Computed values

Within SG4, Zr-site Hf in B33 AlZr (1/12 substitution) (remark: doubtful: it includes the strain energy of another functional's geometry) is found to have a ΔE_sub of 0.1 eV.
Within BEEF-vdW, Si-site B in wadsleyite-type O4SiZn2 (1/4 substitution) is found to have a ΔE_sub of 3.9 eV.
Pb-site Al in HfO3Pb [R3c] (1/6 substitution) was studied in PET-OMat-S (machine-learned potential), where its ΔE_sub equals -0.7 eV.
Vanadium-site Cr in Mo2S4V [P-1] (1/4 substitution) was studied in DFT (r2SCAN) (remark: doubtful: it includes the strain energy of another functional's geometry), where its ΔE_sub equals 0.6 eV.
Within vdW-DF2, Zr substituting for Ca in CaC6 [R-3m] (1 in 8) (remark: doubtful: it includes the strain energy of another functional's geometry) is found to have a ΔE_sub of 1.6 eV.
Li substituting for Mg in Ba3Mg2Al7 [C2/m] (1 in 6) was studied in DFT-PBEsol (remark: doubtful), where its ΔE_sub equals -0.1 eV.
Within DFT (r2SCAN), C-site P (site 3 of 3) in C4Ge3Si [Cm] (1/16 substitution) is found to have a ΔE_sub of 0.1 eV.
Within DFT (r2SCAN), Sn-site Ga (site 3 of 3) in Pb5S4Se4Sn3 [Pmm2] (1/6 substitution) is found to have a ΔE_sub of 0.5 eV.
Mo-site Ru in MoP2 [Cmc21] (1/12 substitution) was studied in DFT (r2SCAN), where its ΔE_sub equals 0.8 eV.
Ag-site Cu in AgScSrTe3 [P21/m] (1/4 substitution) was studied in hybrid DFT (HSE06), where its ΔE_sub equals 0.0 eV.
Within SevenNet-l3i5 (machine-learned potential), Se substituting for O (site 1 of 9) in Zn3BPO7 [Cm] (1 in 28) is found to have a ΔE_sub of 3.6 eV.
Au-site Pt in AlAu2Hf [Fm-3m] (1/16 substitution) was studied in r2SCAN+SOC (remark: doubtful), where its ΔE_sub equals -1.2 eV.